Computed values

crystal  symmetry  case  functional  remark  result
Co3PdTe4  P2/m, #10  -  r2SCAN+rVV10  doubtful  density of states within about 0.2 eV of the Fermi level 0.880 states/eV per atom
MoReTe4  P-6m2, #187  -  r2SCAN+rVV10  -  density of states within about 0.2 eV of the Fermi level 0.332 states/eV per atom; spin polarisation near the Fermi level 74.51 %; largest spin moment on one atom 1.022 μB
tantalum monosulfide (TaS)  P63/mmc, #194  -  LDA  -  density of states within about 0.2 eV of the Fermi level 0.591 states/eV per atom; mean Fermi velocity 5.986 10⁵ m/s
TaC  P-6m2  on the lattice of TaN  PBE  -  density of states within about 0.2 eV of the Fermi level 0.719 states/eV per atom; mean Fermi velocity 4.150 10⁵ m/s
FeMnCdPb  P4mm, #99  under an applied pressure of 6 GPa  LDA  -  density of states within about 0.2 eV of the Fermi level 0.947 states/eV per atom; mean Fermi velocity 2.658 10⁵ m/s; spin polarisation near the Fermi level -50.83 %; largest spin moment on one atom 3.076 μB
V8CO  P4/mmm, #123  under an applied pressure of 6 GPa  LDA  -  density of states within about 0.2 eV of the Fermi level 1.199 states/eV per atom
CoIr2Si6  P-3m1  -1% uniaxial strain along [1-100]  vdW-DF  -  density of states within about 0.2 eV of the Fermi level 0.329 states/eV per atom
NiZnInSn  P3m1  -  r2SCAN  -  density of states within about 0.2 eV of the Fermi level 0.434 states/eV per atom; mean Fermi velocity 8.152 10⁵ m/s
InTaP2O  C2/m, #12  under an applied pressure of 12 GPa  PBE  doubtful  density of states within about 0.2 eV of the Fermi level 0.060 states/eV per atom
Co4Pd  Cmcm, #63  uniaxial [100] strain of -1.5%  PBE  -  density of states within about 0.2 eV of the Fermi level 0.846 states/eV per atom; spin polarisation near the Fermi level -63.42 %; largest spin moment on one atom 1.875 μB; energy relative to the unstrained cell 1.490 meV/atom; uniaxial stress, positive in tension -3.006 GPa
CoSiH3  Cmcm, #63  under an applied pressure of 4 GPa  rVV10  -  density of states within about 0.2 eV of the Fermi level 0.117 states/eV per atom
Co5PdGe2Si  Amm2, #38  -  r2SCAN  -  density of states within about 0.2 eV of the Fermi level 0.360 states/eV per atom; spin polarisation near the Fermi level -45.77 %; largest spin moment on one atom 1.353 μB
Cd2AuAg  Fm-3m, #225  -  PBE  -  density of states within about 0.2 eV of the Fermi level 0.238 states/eV per atom; mean Fermi velocity 14.83 10⁵ m/s
PdNiGe  P3m1, #156  -1.6% equibiaxial strain in (0001)  PBEsol  doubtful: it relaxed to a cell whose proportions differ from the given one's by over 8%  density of states within about 0.2 eV of the Fermi level 0.511 states/eV per atom; energy relative to the unstrained cell 0.683 meV/atom; mean in-plane stress, positive in tension -1.168 GPa
BaPb  Cmcm, #63  -  PBE  -  density of states within about 0.2 eV of the Fermi level 0.418 states/eV per atom
PtPdNi2Si4  Pm  +2% biaxial strain in the (100) plane  SCAN  -  density of states within about 0.2 eV of the Fermi level 0.281 states/eV per atom